Simulation summary

According to LAK on r²SCAN geometries, a Zn atom (bonded to 4 O; to 5 O without the defect; 3.90 Å from the defect) at an O vacancy holding two H (charge +2; as one H on metal and a hydroxyl; the missing O was bonded to 2 Ga and 1 Zn; nearest metals Ga at 1.9 Å, Ga at 1.9 Å, Zn at 2.6 Å, In at 3.6 Å and Ga at 3.8 Å) in amorphous InGaZnO4 of low density (5.24 g/cm³) (remark: such values missed their lab check; a learned potential made the glass) has a quadrupole coupling C_Q of ⁶⁷Zn of 23.9 MHz.
According to LAK on r²SCAN geometries, a Zn atom (neighbours O at 1.95, 1.99 and 2.05 Å; H at 1.64 Å; nearest metal In at 2.87 Å; 1.64 Å from the defect) at interstitial H (charge -1; as H on metal; nearest metals Zn at 1.6 Å, In at 2.1 Å, In at 2.3 Å, Zn at 2.6 Å and Zn at 3.1 Å) in amorphous indium zinc oxide with an atomic In:Zn ratio of 1:1 (remark: such values missed their lab check; a learned potential made the glass; usually not the lowest form at this charge; includes a lasting rearrangement of the glass) has a quadrupole coupling C_Q of ⁶⁷Zn of 18.1 MHz and a field-gradient asymmetry η of 0.76.
At the HSE06 on r²SCAN geometries level, a Zn atom (bonded to 3 O and 1 H; to 4 O without the defect; 1.94 Å from the defect) at an O vacancy holding one H (charge -1; as H on metal; the missing O was bonded to 2 In and 2 Zn; nearest metals Zn at 1.6 Å, In at 1.9 Å, Zn at 2.3 Å, In at 2.8 Å and Zn at 3.5 Å) in non-crystalline In–Ga–Zn oxide with [In]:[Ga]:[Zn] = 1:1:2 (remark: such values missed their lab check; a learned potential made the glass; metals trap two of the electrons, and in HSE06 such forms are almost never as stable as charge +1) shows a quadrupole coupling C_Q of ⁶⁷Zn of 33.6 MHz.
At the LAK on r²SCAN geometries level, a Zn atom (bonded to 4 O; 2.67 Å from the defect) at interstitial H (charge -1; as a hydroxyl; nearest metals Zn at 2.3 Å, Zn at 2.3 Å, Zn at 2.4 Å, Zn at 2.5 Å and Zn at 2.7 Å) in amorphous indium zinc oxide with an atomic In:Zn ratio of 1:3 (remark: such values missed their lab check; a learned potential made the glass; it may ionize in a larger cell; metals trap two of the electrons, and in HSE06 such forms are almost never as stable as charge +1; includes a lasting rearrangement of the glass) shows a quadrupole coupling C_Q of ⁶⁷Zn of 21.8 MHz.
According to LAK on r²SCAN geometries, a Zn atom (bonded to 4 O; 2.07 Å from the defect) at an O vacancy (charge 0; the missing O was bonded to 1 In, 2 Ga and 1 Zn; nearest metals In at 1.7 Å, Ga at 2.0 Å, Zn at 2.1 Å, Ga at 2.2 Å and In at 3.7 Å) in non-crystalline In–Ga–Zn oxide with [In]:[Ga]:[Zn] = 3:1:2 (remark: such values missed their lab check; a learned potential made the glass; it may ionize in a larger cell) has a quadrupole coupling C_Q of ⁶⁷Zn of -26.4 MHz.
At the LAK on r²SCAN geometries level, a Zn atom (bonded to 4 O at 1.96 to 2.03 Å) in amorphous In-Ga-Zn oxide (In:Ga:Zn = 1:1:4) (defect-free, quenched sample 3) (remark: such values missed their lab check; a learned potential made the glass) shows a quadrupole coupling C_Q of ⁶⁷Zn of 18.2 MHz.
According to HSE06 on r²SCAN geometries, a Zn atom (bonded to 4 O at 1.93 to 2.01 Å) in non-crystalline In–Ga–Zn oxide with [In]:[Ga]:[Zn] = 4:2:3 (defect-free, quenched sample 2) (remark: such values missed their lab check; a learned potential made the glass) has a quadrupole coupling C_Q of ⁶⁷Zn of -18.7 MHz.
At the HSE06 on r²SCAN geometries level, a Zn atom (bonded to 4 O; 3.38 Å from the defect) at an O vacancy (charge +2; the missing O was bonded to 2 Ga and 1 Zn; nearest metals Ga at 1.9 Å, Ga at 2.0 Å, Zn at 2.2 Å, Zn at 3.1 Å and Ga at 3.2 Å) in amorphous gallium zinc oxide with an atomic Ga:Zn ratio of 1:1 (remark: such values missed their lab check; a learned potential made the glass) shows a quadrupole coupling C_Q of ⁶⁷Zn of -18.3 MHz.
At the r2SCAN level, a Zn atom (bonded to 4 O at 1.94 to 2.10 Å) in amorphous indium zinc oxide with an atomic In:Zn ratio of 1:5 (defect-free, quenched sample 2) (remark: such values missed their lab check; a learned potential made the glass; the sign means little, as η is near 1) shows a quadrupole coupling C_Q of ⁶⁷Zn of -14.3 MHz and a field-gradient asymmetry η of 0.98.
According to LAK on r²SCAN geometries, a Zn atom (bonded to 5 O at 1.93 to 2.18 Å) in non-crystalline In–Ga–Zn oxide with [In]:[Ga]:[Zn] = 3:2:1 (defect-free, quenched sample 2) (remark: such values missed their lab check; a learned potential made the glass) has a quadrupole coupling C_Q of ⁶⁷Zn of 26.3 MHz.
At the HSE06 on r²SCAN geometries level, a Zn atom (bonded to 4 O; 3.34 Å from the defect) at interstitial H (charge -1; as H on metal; nearest metals Ga at 1.6 Å, Zn at 2.0 Å, Zn at 2.1 Å, Zn at 3.2 Å and Zn at 3.3 Å) in non-crystalline In–Ga–Zn oxide with [In]:[Ga]:[Zn] = 1:3:6 (remark: such values missed their lab check; a learned potential made the glass; usually not the lowest form at this charge) shows a quadrupole coupling C_Q of ⁶⁷Zn of -13.3 MHz.
According to HSE06 on r²SCAN geometries, a Zn atom (bonded to 6 O; 2.73 Å from the defect) at interstitial H (charge +1; as a hydroxyl; nearest metals Zn at 2.4 Å, In at 2.4 Å, Zn at 2.5 Å, Zn at 2.7 Å and Zn at 2.7 Å) in non-crystalline In–Ga–Zn oxide with [In]:[Ga]:[Zn] = 1:3:2 (remark: such values missed their lab check; a learned potential made the glass) has a quadrupole coupling C_Q of ⁶⁷Zn of 12.3 MHz.